Simulation summary

## CuAsS2 [#62], (010) slab
r²SCAN+rVV10 results
E_surf: 0.35 J/m^2

## BeAlB3O7 [C2221], (110) surface
r²SCAN results
E_surf: 1.31 J/m^2

## WTa3S8 [#28]
r²SCAN+rVV10 results
atomic volume: 19.5 Å3/atom

## In2CdCsAs3 [#131]
r²SCAN results
density ρ: 5.33 g/cm³
energy above the convex hull of competing phases: -6 meV per atom
cohesive energy per atom: 2.63 eV per atom
total DOS at the Fermi energy: 0.00 per eV per atom

## LiCu3Cd6Ga4S14 [C2]
HSE results
calculated Eg: 1.63 eV

## ScSbSe3 [#160]
r²SCAN results
high-frequency dielectric constant ε∞ (r2SCAN): 12.13

## GaBiF8 [#12]
r²SCAN+rVV10 results
calculated Eg: 3.36 eV

## Al5Be4Cu3O16 [#2], (01-1) slab
r²SCAN+U results
remark: may be polar
E_surf: 1.80 J/m^2